Simulation summary

compound; symmetry; functional; remark; result
FeAl2B2; No. 127; DFT (r2SCAN); metallic, and in good metals electrons carry most of the heat; "K/μ 1.45; longitudinal speed of sound 9.07 km s⁻¹; shear sound velocity 5.43 km s⁻¹; average speed of sound 6.01 km s⁻¹; Debye temperature θD 844 K; theoretical minimum κL 2.5 W m-1 K-1"
Rb2MgUTe4; No. 10; r2SCAN+rVV10; -; theoretical E_CBM − E_VBM in the gapped spin channel 2.09 eV
Gd7CoI12; No. 1; r2SCAN+rVV10; -; bulk modulus B 24 GPa
C7H7N3O2S; P-1; r2SCAN+rVV10; -; electron effective mass 4.90 mₑ
LaCu3Ni4O12; No. 204; r2SCAN+U; -; "first-neighbor distance r(Cu–O) 1.85 Å; first-neighbor distance r(Ni–O) 1.95 Å; first-neighbor distance r(La–O) 2.60 Å"
YSc5S6; No. 12; DFT (r2SCAN); -; DOS(EF) 0.49 per eV per atom
Ir2VGa; No. 123; DFT (r2SCAN); metallic, and in good metals electrons carry most of the heat; "K/μ 2.13; longitudinal speed of sound 5.28 km s⁻¹; shear sound velocity 2.84 km s⁻¹; average speed of sound 3.17 km s⁻¹; Debye temperature θD 393 K; theoretical minimum κL 1.1 W m-1 K-1"
C10H8N2S; No. 2; r2SCAN+rVV10; -; "convex hull distance ΔE_hull 253 meV atom⁻¹; energy of cohesion 5.11 eV per atom; ρ 1.49 g/cm³"
Pt3AuSn6; No. 166; DFT (r2SCAN); -; "first-neighbor distance r(Pt–Sn) 2.71 Å; first-neighbor distance r(Pt–Au) 2.76 Å"
tilasite (CaMg(AsO4)F); -; DFT (r2SCAN); -; "zz component of the F electric-field-gradient tensor in its principal axis system -3.59 ×10²¹ V/m²; EFG asymmetry (F) 0.60"
Nb; No. 2; DFT (r2SCAN); -; formation energy per atom 0.17 eV per atom
TiTa; No. 129; DFT (r2SCAN); -; "orbital-resolved DOS at EF for Ti 3d (eV⁻¹ per Ti atom) 1.16; orbital-resolved DOS at EF for Ta 5d (eV⁻¹ per Ta atom) 0.90"
NbPd2Ag; No. 123; DFT (r2SCAN); -; "real part of the dielectric function at 633 nm -4.5; absorptive part ε2 of the complex permittivity for 633 nm light 17"
Ca2SnSbO6; No. 11; DFT (r2SCAN); -; "reflectance at a wavelength of 450 nm 7 %; reflectance at a wavelength of 550 nm 13 %; reflectance at a wavelength of 633 nm 23 %; reflectance at a wavelength of 650 nm 23 %"
Ta2RuAu; No. 139; DFT (r2SCAN); -; "average Bader volume per Ta atom 14.1 Å³; average Bader volume per Ru atom 17.5 Å³; average Bader volume per Au atom 19.5 Å³"
Li6MoN4; No. 137; hybrid DFT (HSE06); -; "theoretical smallest direct gap 3.89 eV; theoretical band gap including spin-orbit coupling 3.84 eV"
Cu7Zn4Ge; P-1; DFT (r2SCAN); -; "orbital-resolved DOS at EF for Cu 3d (eV⁻¹ per Cu atom) 0.072; orbital-resolved DOS at EF for Zn 3d (eV⁻¹ per Zn atom) 0.007; orbital-resolved DOS at EF for Ge 4s (eV⁻¹ per Ge atom) 0.073; orbital-resolved DOS at EF for Ge 4p (eV⁻¹ per Ge atom) 0.35"
Rh8Ir; No. 139; DFT (r2SCAN); -; "nearest-neighbour Rh–Rh distance 2.67 Å; first-neighbor distance r(Rh–Ir) 2.68 Å"
Ba3CeAl2O8; No. 164; DFT (r2SCAN); -; "average Bader volume per Ba atom 24.3 Å³; average Bader volume per Ce atom 14.9 Å³; average Bader volume per Al atom 3.6 Å³; average Bader volume per O atom 16.4 Å³"
KUSi2O7; No. 127; r2SCAN+U; -; "3p orbital population per Si atom (occupied states) 0.9; barycentre of the filled part of the Si 3p band referenced to the valence band edge Ev -5.30 eV; 2p orbital population per O atom (occupied states) 5.0; barycentre of the filled part of the O 2p band referenced to the valence band edge Ev -3.36 eV"
LaMg2Ga2; No. 139; DFT (r2SCAN); -; "nearest-neighbour Ga–Ga distance 2.47 Å; first-neighbor distance r(Mg–Ga) 2.78 Å; first-neighbor distance r(La–Ga) 3.37 Å"
CaPt2GaSn; No. 129; DFT (r2SCAN); -; "volume-specific absorption cross-section σ_abs/V of a small sphere in H₂O (400–700 nm) 30 μm²/μm³; volume-specific absorption cross-section σ_abs/V of a small sphere in H₂O (700–1350 nm) 4.7 μm²/μm³"
Pd6ScO8; No. 225; DFT (r2SCAN); -; V/N 14.2 Å³/atom
Ca2MgMoO6; No. 12; r2SCAN shifted to the HSE06 gap; -; "long-wavelength refractive index 2.17; clamped-ion dielectric permittivity ε(∞) 4.72; index of refraction at 589 nm 2.27; Δn(λ → ∞) 0.028; Δn at 589 nm 0.033; constringence 16"